According to PBE0-D3(BJ), the gas-phase reaction PF3 → PF2 + F has a P-F bond distance to the departing ligand in the reactant complex of 1.573 Å, a total Wiberg-Mayer bond order to the leaving ligand of 0.74, a relaxed force constant of the breaking bond of 513 N/m, a Bader charge of the leaving ligand in the reactant of -0.81 e and an unrelaxed electronic dissociation energy of 534 kJ mol⁻¹.